At the PBE0-D3(BJ)//ωB97X-D3(BJ) level, gaseous BN (name: boron mononitride) (remark: not checked against measurements) shows an IE_v of 11.51 eV, a vertical electron affinity of 2.86 eV and an anion vertical electron detachment energy (VEDE) of 2.98 eV.
According to PBE0-D3(BJ)//ωB97X-D3(BJ), gaseous PCl4 (name: phosphorus tetrachloride) (remark: not checked against measurements) has an IE_v of 8.88 eV, an adiabatic ionisation potential (AIP) of 6.98 eV, a vertical electron affinity of 2.35 eV, an adiabatic electron affinity of 3.53 eV and an anion vertical electron detachment energy (VEDE) of 4.42 eV.
According to ωB97M-V//ωB97X-D3(BJ), gaseous Co(NH2) (name: amidocobalt) (remark: not checked against measurements; spin-contaminated) has an IE_v of 7.49 eV, an adiabatic ionisation potential (AIP) of 7.32 eV, a vertical electron affinity of 0.77 eV, an adiabatic electron affinity of 0.84 eV and an anion vertical electron detachment energy (VEDE) of 0.84 eV.
According to B2GP-PLYP-D3(BJ)//ωB97X-D3(BJ), gaseous InMe(NH2)2 (name: diamido(methyl)indium) (remark: not checked against measurements) has an IE_v of 8.63 eV, an adiabatic electron affinity of 0.26 eV and an anion vertical electron detachment energy (VEDE) of 1.01 eV.
According to ωB97M-V//ωB97X-D3(BJ), gaseous Ru(CO)4(PF3) (name: tetracarbonyl(trifluorophosphine)ruthenium) (remark: not checked against measurements) has an IE_v of 8.44 eV, an adiabatic ionisation potential (AIP) of 7.45 eV, an adiabatic electron affinity of 0.72 eV and an anion vertical electron detachment energy (VEDE) of 2.05 eV.
At the CCSD(T)//ωB97X-D3(BJ) level, gaseous CH2NHMe (name: methylaminomethyl radical) (remark: not checked against measurements) shows an IE_v of 6.46 eV.
At the PBE0-D3(BJ)//ωB97X-D3(BJ) level, gaseous IrHCl (name: chlorohydridoiridium) (remark: not checked against measurements) shows an IE_v of 9.08 eV, an adiabatic ionisation potential (AIP) of 8.97 eV, an adiabatic electron affinity of 2.60 eV and an anion vertical electron detachment energy (VEDE) of 2.91 eV.
At the PBE0-D3(BJ)//ωB97X-D3(BJ) level, gaseous CHCl (name: chloromethylene) (remark: a ground state's spin is unsure) shows an IE_v of 9.62 eV and an adiabatic ionisation potential (AIP) of 8.99 eV.
At the PBE0-D3(BJ)//ωB97X-D3(BJ) level, gaseous BF(NH3) (name: amminefluoroboron) (remark: not checked against measurements) shows an IE_v of 9.27 eV and an adiabatic ionisation potential (AIP) of 6.81 eV.
According to B2GP-PLYP-D3(BJ)//ωB97X-D3(BJ), gaseous Mo(EtCp)2 (name: bis(ethylcyclopentadienyl)molybdenum) has an IE_v of 5.82 eV.
According to B2GP-PLYP-D3(BJ)//ωB97X-D3(BJ), gaseous WO2F2 (name: difluorodioxotungsten) (remark: not checked against measurements; spin-contaminated) has an IE_v of 12.61 eV.
At the r2SCAN-D4//ωB97X-D3(BJ) level, gaseous ZnH(NEt2) (name: (diethylamido)hydridozinc) (remark: not checked against measurements) shows an IE_v of 7.39 eV and an adiabatic ionisation potential (AIP) of 7.21 eV.
At the B2GP-PLYP-D3(BJ)//ωB97X-D3(BJ) level, gaseous Pd(PF3)2 (name: bis(trifluorophosphine)palladium) (remark: not checked against measurements) shows an IE_v of 9.51 eV, an adiabatic ionisation potential (AIP) of 8.63 eV, a vertical electron affinity of 0.48 eV, an adiabatic electron affinity of 0.78 eV and an anion vertical electron detachment energy (VEDE) of 1.12 eV.
According to r2SCAN-D4//ωB97X-D3(BJ), gaseous CF3OCH3 (name: methyl trifluoromethyl ether) (remark: this method's mean absolute error is over its lab check's limit) has an IE_v of 11.83 eV.
At the PBE0-D3(BJ)//ωB97X-D3(BJ) level, gaseous ZrCl(OMe)3 (name: chlorotrimethoxozirconium) (remark: not checked against measurements) shows an IE_v of 9.62 eV and an adiabatic ionisation potential (AIP) of 9.29 eV.
At the ωB97M-V//ωB97X-D3(BJ) level, gaseous Ir(OMe)3 (name: trimethoxoiridium) (remark: not checked against measurements) shows an IE_v of 8.08 eV, an adiabatic ionisation potential (AIP) of 7.79 eV, a vertical electron affinity of 0.26 eV, an adiabatic electron affinity of 1.35 eV and an anion vertical electron detachment energy (VEDE) of 2.21 eV.